{"compound": "MgS", "space_group": "F-43m", "method": "DFT-PBE", "computed lowest direct bandgap [eV]": 3.38}
{"compound": "Cr8O21", "space_group": "P1", "method": "r2SCAN+U", "heat of formation [eV atom⁻¹]": -1.7, "measured": "Cr8O21 (P-1): formation enthalpy = -4743.6 kJ/mol (298 K)"}
{"compound": "Ba2CaMoO6", "space_group": "I4/m", "method": "DFT-r2SCAN", "ρ [g/cm³]": 5.70, "formation energy with respect to competing phases [meV atom⁻¹]": -48, "cohesive energy Ec [eV atom⁻¹]": 5.83}
{"compound": "CuBiS2", "space_group": "Pnma", "method": "HSE06+D3", "computed lowest direct bandgap [eV]": 1.68, "computed Eg^SOC [eV]": 1.23, "ρ [g/cm³]": 6.69, "formation energy with respect to competing phases [meV atom⁻¹]": 6, "measured": "band gap = 1.65 eV, density = 6.38 g/cm³ (emplectite, 298 K, specific gravity)"}
{"compound": "BiPbTe2Br", "space_group": "R3m", "method": "r2SCAN+rVV10", "ρ [g/cm³]": 7.12, "formation energy with respect to competing phases [meV atom⁻¹]": 23, "cohesive energy Ec [eV atom⁻¹]": 2.96}
{"compound": "Ba2Pd3In", "space_group": "R-3m", "method": "DFT-r2SCAN", "atomic volume [Å³ per atom]": 24}
{"compound": "MnKF4", "space_group": "P-1", "method": "DFT-PBEsol", "heat of formation [eV atom⁻¹]": -2.6}
{"compound": "Zr2Na5F13", "space_group": "C2/m", "method": "DFT-r2SCAN", "ρ [g/cm³]": 3.42, "formation energy with respect to competing phases [meV atom⁻¹]": -13, "cohesive energy Ec [eV atom⁻¹]": 5.00}
{"compound": "FeBaCl5", "space_group": "C2/c", "method": "DFT-r2SCAN", "heat of formation [eV atom⁻¹]": -1.8}
{"compound": "Fe(OH)2F", "space_group": "P1", "method": "a test of r2SCAN's magnetic order (no splitting calculated)", "HSE06 mean altermagnetic band splitting [eV]": 0.000}
{"compound": "PtTeCl", "space_group": "P21/c", "method": "DFT-HSE06", "computed lowest direct bandgap [eV]": 1.69}
{"compound": "Mg4Co2PtO8", "space_group": "I4/mmm", "method": "a study of an altermagnet's splitting in HSE06 (with r2SCAN+U's k-mesh correction)", "remark": "from a coarse k-mesh", "HSE06 mean altermagnetic band splitting [eV]": 0.062}
{"compound": "V2MoRuP4", "space_group": "Fmm2", "method": "DFT-r2SCAN", "ρ [g/cm³]": 6.43, "cohesive energy Ec [eV atom⁻¹]": 5.07, "DOS at EF [per eV per atom]": 0.543}
{"compound": "TiPbGeO5", "space_group": "Aem2", "method": "DFT-HSE06", "computed band-gap energy [eV]": 3.7}
{"compound": "BaLiBSe3", "space_group": "P212121", "method": "HSEsol", "atomic volume [Å³ per atom]": 23}
{"compound": "CrU2N3", "space_group": "Immm", "method": "DFT-r2SCAN", "remark": "the magnetic order is undecided", "largest atomic magnetic moment [μ_B]": 1.91, "saturation magnetic polarisation Js [T]": 0.00, "magnitude of the spin polarisation P at the Fermi energy [%]": 0.0}